DFT results

Compound	Symmetry	Case	Functional	Remark	Result
diamond cubic elemental silicon	Fd-3m, cubic	Al–B defect pair (Al_Si–B_Si), defect charge -1, point group C3v	HSE06 at r2SCAN's lattice	-	B–Si separation averaged over 3 neighbours of the defect's boron atom (64-site supercell, single-k-point sampling) 2.053 angstrom; length of the Al–B bond at the defect center in a supercell of 64 lattice sites with single-k-point sampling 2.282 angstrom
4H-carborundum	-	B–F defect pair (B_C–F_C), 4H structure, net charge +2, Cs-symmetric geometry	HSE06 at r2SCAN's lattice	-	average distance between the defect B atom and 3 neighboring Si atoms 1.889 angstrom; F–Si bond length at the defect 1.826 angstrom
zinc-blende SiGe	-	B interstitial defect, ordered alloy, charge state -1, Cs symmetry	DFT (r2SCAN)	the defect has a further local mode, which wasn't calculated; may depend on the cell's size and k-points	average distance between the defect B atom and 3 neighboring Si atoms 2.038 angstrom; total magnetic moment (spin contribution) 0 μ_B